First-principles data

Task: estimate the rev-vdW-DF2 result for an ordered monolayer of the phosphonic acid C4H11O3P (R-PO(OH)2 → RPO3H* + ½ H2, R = butyl) on clean tungsten (110) surface (4.72 molecules/nm², 1 per cell) (remark: this kind of calculation missed its lab check; such tilts were far too large).
Answer: cant angle of the chains from the surface normal 39 degrees